Simulation summary

Q: What does PW6B95-D3(BJ)//ωB97X-D3(BJ) give for the gas-phase oxidative addition Rh(MeC(NMe)2)(CO)2 + SiH2Cl2 → Rh(MeC(NMe)2)(SiH2Cl)Cl(CO)2 (Me-amd: N,N'-dimethylacetamidinate) (remark: the same calculation in ωB97M-V missed its lab check on transition metals' reaction enthalpies; the path may end in a higher isomer of the product)?
A: The heat of reaction ΔH at 298 K is 5.5 kJ/mol.